Calculated properties

[r2SCAN+rVV10] α-cristobalite SiO2(101) with 4.9 single silanols per nm², band of the torsion of OH bonded to Si (the higher in wavenumber of 2 such; one mode per cell) at the reacting site after the step O-Hf(C5H5)(NMe2)2* → O-HfH(C5H5)(NMe2)* + MeN=CH2 (earlier: HfCp(NMe2)3 binds at O-H and loses NMe2 as HNMe2), 1.6 nm² cell (remark: not checked against measurements; the product may have lower forms; less sure, as it couples to atoms that were held): infrared intensity (per cell, field normal to the surface) = 3.2 km/mol
[r2SCAN+rVV10] pristine Si(001)(2×1), band of the symmetric Si-H stretch of SiH2 bonded to two Ge (one mode per cell) at the reacting site after the step SiH2(g) → SiH2* (at the two atoms of one dimer (bare Ge and bare Ge)), in-plane cell area of 2.4 nm² (remark: not checked against measurements; this method's intensities are noisy on Si and Ge, and weak ones by twofold or more; the product may have lower forms): infrared intensity (per cell, field normal to the surface) = 44 km/mol